Simulation summary

a 2-atom Ni cluster on monolayer WS2, lowest form found, unreacted with the surface
functional: rev-vdW-DF2
remark: the same calculation in r2SCAN+rVV10 missed its lab check; the program warned about an electronic state
cohesive energy per atom of the adsorbed cluster, including its bonding to the surface, vs. free atoms (positive = bound): 3.21 eV

Nb2CAs MAX phase (P63/mmc), r2SCAN structure
functional: r2SCAN + Boltzmann transport with a constant mean free path
remark: this method missed its lab check
apparent carrier concentration from the magnitude of the mean Hall coefficient at 295 K: 6.88 ×10²² cm⁻³
Hall mobility μH at 295 K per nanometer of mean free path: 0.716 cm2/V·s